compound; space group; method; result; experiment
MgCa4N; C2/m; optB86b-vdW; "ρ_calc 1.90 g/cm³; ΔE vs. competing phases 125 meV per atom; DOS at the Fermi level 0.68 per eV per atom"; -
La4Zn2N; Fd-3m; r²SCAN; "ρ_calc 6.55 g/cm³; ΔE vs. competing phases 62 meV per atom; energy of cohesion 3.95 eV per atom; DOS at the Fermi level 0.66 per eV per atom"; -
NbCrI6; P-31m; r²SCAN; "ρ_calc 4.77 g/cm³; ΔE vs. competing phases 41 meV per atom; energy of cohesion 2.79 eV per atom"; -
ZnCu4Ge2S7; Cc; r²SCAN; "ρ_calc 4.44 g/cm³; ΔE vs. competing phases 10 meV per atom; energy of cohesion 3.74 eV per atom"; -
Mo2O3; R-3c; r²SCAN; "ρ_calc 7.62 g/cm³; ΔE vs. competing phases 27 meV per atom; energy of cohesion 5.83 eV per atom; DOS at the Fermi level 0.12 per eV per atom"; -
Zn4Te3Se; Pmm2; r2SCAN+rVV10; "ρ_calc 5.64 g/cm³; ΔE vs. competing phases 14 meV per atom; energy of cohesion 2.71 eV per atom"; -
Sc4S; R-3m; r2SCAN+rVV10; "ρ_calc 3.11 g/cm³; ΔE vs. competing phases 65 meV per atom; energy of cohesion 4.79 eV per atom; DOS at the Fermi level 0.70 per eV per atom"; -
In5LiS8; F-43m; r2SCAN+rVV10; "ρ_calc 4.43 g/cm³; ΔE vs. competing phases -18 meV per atom; energy of cohesion 3.69 eV per atom"; -
Ga16Bi8AgS31; P1; r²SCAN; "ρ_calc 4.64 g/cm³; ΔE vs. competing phases 44 meV per atom; energy of cohesion 3.48 eV per atom"; -
SrGe7N10; Pc; r2SCAN+rVV10; "ρ_calc 4.92 g/cm³; ΔE vs. competing phases 42 meV per atom; energy of cohesion 4.67 eV per atom"; -
LiBa7W8O32; I-4; r²SCAN; "ρ_calc 6.20 g/cm³; ΔE vs. competing phases 58 meV per atom; energy of cohesion 6.28 eV per atom; DOS at the Fermi level 0.31 per eV per atom"; -
Ni5Mn2Si; P4/mmm; r²SCAN; "ρ_calc 8.03 g/cm³; ΔE vs. competing phases 56 meV per atom; energy of cohesion 4.62 eV per atom; DOS at the Fermi level 0.53 per eV per atom"; -
AlCaF5; P2_1/c; r²SCAN; "ρ_calc 2.99 g/cm³; ΔE vs. competing phases 7 meV per atom; energy of cohesion 5.46 eV per atom"; -
Mo2Ca3O7; Cmc2_1; r²SCAN; "ρ_calc 4.67 g/cm³; ΔE vs. competing phases 44 meV per atom; energy of cohesion 5.82 eV per atom"; -
LaSeS; P2_1/c; r²SCAN; "ρ_calc 5.62 g/cm³; ΔE vs. competing phases -15 meV per atom; energy of cohesion 5.23 eV per atom"; -
Ca7AgV8O16; C2; r²SCAN; "ρ_calc 4.78 g/cm³; ΔE vs. competing phases 112 meV per atom; energy of cohesion 5.71 eV per atom"; -
In15Cd8RhGe8As32; P1; r2SCAN+rVV10; "ρ_calc 5.64 g/cm³; ΔE vs. competing phases 44 meV per atom; energy of cohesion 3.13 eV per atom"; -
Ca16N8BrF7; P-1; HSE; "ρ_calc 3.08 g/cm³; ΔE vs. competing phases 35 meV per atom"; -
SnGa4Sb2S; I-42m; r2SCAN+rVV10; "ρ_calc 5.26 g/cm³; ΔE vs. competing phases 69 meV per atom; energy of cohesion 3.24 eV per atom"; -
Zr2ScN3; C2/m; r²SCAN; "ρ_calc 6.31 g/cm³; ΔE vs. competing phases 5 meV per atom; energy of cohesion 7.01 eV per atom; DOS at the Fermi level 0.27 per eV per atom"; -
MoZrN2; P6_3/mmc; r²SCAN; "ρ_calc 8.13 g/cm³; energy of cohesion 6.24 eV per atom; DOS at the Fermi level 0.232 per eV per atom"; -
AlPb7Li8K8F48; P312; r²SCAN; "ρ_calc 3.96 g/cm³; ΔE vs. competing phases 31 meV per atom; energy of cohesion 3.84 eV per atom"; -
Sn2CuPt; P-3m1; r2SCAN+rVV10; "ρ_calc 10.70 g/cm³; ΔE vs. competing phases 2 meV per atom; energy of cohesion 4.63 eV per atom; DOS at the Fermi level 0.33 per eV per atom"; -
ScCuS2; P3m1; r²SCAN; "ρ_calc 3.96 g/cm³; ΔE vs. competing phases -30 meV per atom; energy of cohesion 4.95 eV per atom"; -
TiBaN2; Cmce; r²SCAN; "ρ_calc 4.97 g/cm³; ΔE vs. competing phases 21 meV per atom; energy of cohesion 5.57 eV per atom"; -
Sb3O2Se3; I4/mmm; r2SCAN+rVV10; "ρ_calc 6.30 g/cm³; ΔE vs. competing phases 142 meV per atom; energy of cohesion 3.40 eV per atom"; -
β-HfF4; -; r²SCAN; "ρ_calc 7.02 g/cm³; ΔE vs. competing phases 6 meV per atom; energy of cohesion 6.05 eV per atom"; density 7.13 g/cm³ (monoclinic), cohesive energy 5.97 eV per atom (heats of formation)
MnP-type NiSi; -; r2SCAN+rVV10; "ρ_calc 6.10 g/cm³; ΔE vs. competing phases -27 meV per atom; energy of cohesion 5.35 eV per atom; DOS at the Fermi level 0.25 per eV per atom"; density 5.97 g/cm³ (orthorhombic, calculated from X-ray lattice constants)
Hf4BN3; C2/m; r²SCAN; "ρ_calc 13.08 g/cm³; ΔE vs. competing phases 19 meV per atom; energy of cohesion 7.40 eV per atom; DOS at the Fermi level 0.23 per eV per atom"; -
Hf4CaN6; Cmcm; r²SCAN; "ρ_calc 10.01 g/cm³; ΔE vs. competing phases -8 meV per atom; energy of cohesion 7.02 eV per atom"; -
MgSrSi2; Pnma; r²SCAN; "ρ_calc 3.07 g/cm³; ΔE vs. competing phases -10 meV per atom; energy of cohesion 3.62 eV per atom; DOS at the Fermi level 0.13 per eV per atom"; -
Ga2Pd2Ce; P4/nmm; r²SCAN; "ρ_calc 8.50 g/cm³; ΔE vs. competing phases -7 meV per atom; energy of cohesion 4.40 eV per atom; DOS at the Fermi level 0.68 per eV per atom"; -